- AlMo(PO4)3 in P21/c: DFT (r2SCAN) shear modulus 60 GPa, elastic modulus (E) 138 GPa
- La1 Mg1 O6 Ta1 Zn1 in No. 86: DFT (r2SCAN) theoretical density 7.14 g cm⁻³, E<sub>coh</sub> 6.21 eV/atom
- Ca<sub>2</sub>ScO<sub>3</sub> in #139: DFT (r2SCAN) bulk modulus B 135 GPa
- InPF<sub>6</sub>(11-20) surface in #148: DFT (r2SCAN) surface energy per unit area 0.09 J m-2
- Ga<sub>3</sub>AsS<sub>3</sub> in #7: r2SCAN+rVV10 E<sub>f</sub> -0.70 eV/atom
- RbKLi<sub>2</sub>Mn<sub>4</sub>As<sub>4</sub> in #129: DFT (r2SCAN) shear modulus 24 GPa, elastic modulus (E) 57 GPa
- BaPdSi in P213: DFT (PBEsol) theoretical density 6.20 g cm⁻³, Fermi-level density of states 0.23 per eV per atom
- NaBa<sub>2</sub>BiTe in #129: r2SCAN+rVV10 calculated electronic band gap 0.41 eV
- AcWN<sub>3</sub> in #160: DFT (r2SCAN) bulk modulus B 167 GPa
- 2H-SiC: hybrid DFT (HSE06) calculated electronic band gap 3.17 eV; vs observed: band gap = 3.3 eV (2H)
- Sc<sub>3</sub>AsS<sub>3</sub> in #214: DFT (r2SCAN) V/N 21.4 Å³/atom
- BaLa<sub>2</sub>O<sub>4</sub>(130) surface in #63: DFT (r2SCAN) (remark: on (130), C next to Ba and La, H to O) E<sub>FS</sub>(CH<sub>4</sub> dissociation, adjacent fragments, r²SCAN) 0.56 eV
- Ni<sub>2</sub>Cd<sub>3</sub>Ge in #227: DFT (r2SCAN) bulk modulus B 116 GPa
- stannite CuZn<sub>2</sub>InSe<sub>4</sub>: DFT (r2SCAN) V/N 23.6 Å³/atom
- Cr<sub>9</sub>Si<sub>2</sub>O<sub>15</sub>(CH<sub>3</sub>)<sub>2</sub>(BO<sub>3</sub>) in #147: r2SCAN+U+rVV10 V/N 10.3 Å³/atom
- Ca3Al2Si3O12 in Ia-3d: hybrid DFT (HSE06) E<sub>f</sub> -3.15 eV/atom; vs observed: formation enthalpy = -6624.9 kJ/mol (grossularite, 298.15 K)